First-principles data

W in Im-3m, randomly placed Ag atoms on W sites, 12.0 per 100 lattice sites, atoms at rest, averaged over directions by LDA + Kubo-Greenwood on PBEsol geometries (remark: spin-orbit coupling, which is left out, would probably raise it) → residual resistivity 71.2 μΩ cm, residual resistivity per defect concentration 5.9 μΩ cm per % of sites
Ir in Fm-3m, randomly placed F atoms on Ir sites, 12.0 per 100 lattice sites, atoms at rest, averaged over directions by PBEsol + Kubo-Greenwood (remark: the lattice partly rebuilt itself on relaxing) → residual resistivity 54.9 μΩ cm, residual resistivity per defect concentration 4.6 μΩ cm per % of sites
amorphous phase of Ru54W36C10, melt-quenched, atoms at rest by LDA + Kubo-Greenwood on PBEsol geometries (remark: the same calculation in r2SCAN missed its lab check on glasses; a learned potential made the glass) → residual resistivity 121 μΩ cm
titanium disilicide (TiSi2) in Fddd, randomly placed Sn atoms on Si sites, 6.2 per 100 lattice sites, or 9% of the Si sites, atoms at rest, averaged over directions by PBEsol + Kubo-Greenwood (remark: the extrapolation to zero broadening is over 20% unsure) → residual resistivity 13.1 μΩ cm, residual resistivity per defect concentration 2.1 μΩ cm per % of sites
amorphous phase of Ni36Al24C40, melt-quenched, atoms at rest by PBEsol + Kubo-Greenwood (remark: the same calculation in r2SCAN missed its lab check on glasses; some light atoms bonded to each other; not fully relaxed; a learned potential made the glass) → residual resistivity 282 μΩ cm
copper dialuminide (CuAl2) in I4/mcm, randomly placed Re atoms on Cu sites, 2.9 per 100 lattice sites, or 9% of the Cu sites, atoms at rest, averaged over directions by LDA + Kubo-Greenwood on PBEsol geometries → residual resistivity 33.2 μΩ cm, residual resistivity per defect concentration 12 μΩ cm per % of sites
ruthenium metal (Ru) in P6_3/mmc, randomly placed Mn atoms on Ru sites, 12.0 per 100 lattice sites, begun with parallel moments, atoms at rest, averaged over directions, two spin channels in parallel by LDA + Kubo-Greenwood on PBEsol geometries (remark: the extrapolation to zero broadening is over 20% unsure; spin mixing could raise it; functionals differ widely on it) → residual resistivity 3.0 μΩ cm, residual resistivity per defect concentration 0.25 μΩ cm per % of sites
CoSi2 in Fm-3m, randomly placed Ag atoms on Co sites, 5.8 per 100 lattice sites, or 17% of the Co sites, atoms at rest, averaged over directions by PBEsol + Kubo-Greenwood → residual resistivity 14.1 μΩ cm, residual resistivity per defect concentration 2.4 μΩ cm per % of sites
amorphous W30Si45N25, melt-quenched, atoms at rest by LDA + Kubo-Greenwood on PBEsol geometries (remark: the same calculation in r2SCAN missed its lab check on glasses; the true value may be far higher, owing to localization; glasses richer in Si come out far too low; quenched so fast that a real film may be bonded otherwise; not fully relaxed; a learned potential made the glass) → residual resistivity 380 μΩ cm
metallic rhodium (Rh) in Fm-3m, randomly placed Br atoms on Rh sites, 5.8 per 100 lattice sites, atoms at rest, averaged over directions by r2SCAN + Kubo-Greenwood on PBEsol geometries → residual resistivity 23.3 μΩ cm, residual resistivity per defect concentration 4.0 μΩ cm per % of sites
amorphous Co50W50, melt-quenched, begun with parallel moments, atoms at rest, two spin channels in parallel by LDA + Kubo-Greenwood on PBEsol geometries (remark: the same calculation in PBEsol missed its lab check on glasses; spin mixing could raise it; a learned potential made the glass) → residual resistivity 121 μΩ cm
molybdenum (Mo) in Im-3m, randomly placed Mg atoms on Mo sites, 3.0 per 100 lattice sites, atoms at rest, averaged over directions by LDA + Kubo-Greenwood on PBEsol geometries → residual resistivity 16.3 μΩ cm, residual resistivity per defect concentration 5.4 μΩ cm per % of sites
zirconium disilicide (ZrSi2) in Cmcm, randomly placed interstitial O atoms, 5.9 per 100 lattice sites, atoms at rest, averaged over directions by PBEsol + Kubo-Greenwood (remark: not checked against measurements) → residual resistivity 105 μΩ cm, residual resistivity per defect concentration 18 μΩ cm per % of sites
nickel monosilicide (NiSi) in Pnma, randomly placed Ag atoms on Ni sites, 3.1 per 100 lattice sites, or 6% of the Ni sites, atoms at rest, averaged over directions by PBEsol + Kubo-Greenwood (remark: the extrapolation to zero broadening is over 20% unsure; may be somewhat high, as the method gives the perfect crystal a resistivity too) → residual resistivity 5.6 μΩ cm, residual resistivity per defect concentration 1.8 μΩ cm per % of sites
scandium trialuminide (Al3Sc) in Pm-3m, randomly placed Mo atoms on Sc sites, 5.8 per 100 lattice sites, or 23% of the Sc sites, atoms at rest, averaged over directions by LDA + Kubo-Greenwood on PBEsol geometries → residual resistivity 77.7 μΩ cm, residual resistivity per defect concentration 13 μΩ cm per % of sites
Al2La in Fd-3m, randomly placed Al atoms on La sites, 5.9 per 100 lattice sites, or 18% of the La sites, atoms at rest, averaged over directions by LDA + Kubo-Greenwood on PBEsol geometries → residual resistivity 90.8 μΩ cm, residual resistivity per defect concentration 15 μΩ cm per % of sites
nickel disilicide (NiSi2) in Fm-3m, randomly placed F atoms on Si sites, 12.1 per 100 lattice sites, or 18% of the Si sites, atoms at rest, averaged over directions by r2SCAN + Kubo-Greenwood on PBEsol geometries (remark: the lattice partly rebuilt itself on relaxing; not fully relaxed) → residual resistivity 209 μΩ cm, residual resistivity per defect concentration 17 μΩ cm per % of sites
Ta in Im-3m, randomly placed Ti atoms on Ta sites, 12.0 per 100 lattice sites, atoms at rest, averaged over directions by r2SCAN + Kubo-Greenwood on PBEsol geometries (remark: spin-orbit coupling, which is left out, would probably raise it) → residual resistivity 8.2 μΩ cm, residual resistivity per defect concentration 0.68 μΩ cm per % of sites
amorphous Ti72N18O10, melt-quenched, atoms at rest by r2SCAN + Kubo-Greenwood on PBEsol geometries (remark: this method missed its lab check on glasses; a learned potential made the glass) → residual resistivity 215 μΩ cm
Al in Fm-3m, randomly placed F atoms on Al sites, 5.8 per 100 lattice sites, atoms at rest, averaged over directions by r2SCAN + Kubo-Greenwood on PBEsol geometries (remark: many defects may have changed form on relaxing) → residual resistivity 21.3 μΩ cm, residual resistivity per defect concentration 3.7 μΩ cm per % of sites
amorphous phase of Ni36Al54N10, melt-quenched, atoms at rest by PBEsol + Kubo-Greenwood (remark: the same calculation in r2SCAN missed its lab check on glasses; a learned potential made the glass) → residual resistivity 183 μΩ cm
nickel monoaluminide (NiAl) in Pm-3m, randomly placed B atoms on Al sites, 2.8 per 100 lattice sites, or 6% of the Al sites, atoms at rest, averaged over directions by LDA + Kubo-Greenwood on PBEsol geometries (remark: many defects may have changed form on relaxing) → residual resistivity 14.1 μΩ cm, residual resistivity per defect concentration 5.0 μΩ cm per % of sites
Al3Ti in I4/mmm, randomly placed Ti atoms on Al sites, D022 structure, 6.2 per 100 lattice sites, or 8% of the Al sites, begun with parallel moments, atoms at rest, averaged over directions, two spin channels in parallel by r2SCAN + Kubo-Greenwood on PBEsol geometries (remark: spin mixing could raise it; this functional tends to overestimate metals' moments; relaxed without spin) → residual resistivity 133 μΩ cm, residual resistivity per defect concentration 21 μΩ cm per % of sites